Simulation summary

formula	space group	case	theory	result	expt.
pyrite-type O2Sn	Pa-3	-	WC	calculated smallest direct gap 1.077 eV	O2Sn (tetragonal, P42/mnm): band gap = 3.6 eV
Mg2Al2S2Se3	P-3m1	-4.5% uniaxial strain along [1-100], other dimensions held	HSE06+D3	calculated smallest direct gap 2.531 eV; E_strain 15.74 meV atom⁻¹; uniaxial stress (+ tensile, − compressive) -5.149 GPa	-
trigonal Ga3InSTe3	P3m1	at 0.5 GPa	GLLB-SC	calculated smallest direct gap 1.127 eV	-
NaGaAsH	P3m1	-	hybrid DFT (HSE06)	calculated smallest direct gap 2.205 eV	-
monoclinic CdHg2S5SeZn3	Cm	-	hybrid DFT (HSE06)	calculated smallest direct gap 1.397 eV	-
tetragonal BeCa2N2	I4/mmm	on the lattice of Sr2BeN2	DD-RSH-CAM	calculated smallest direct gap 2.199 eV	-
Y3LuO6	P3m1	-	hybrid DFT (HSE06)	calculated smallest direct gap 5.926 eV	-
trigonal BiCdF6Li	P3	-	r²SCAN+D3(BJ)+SOC	calculated smallest direct gap 4.750 eV	-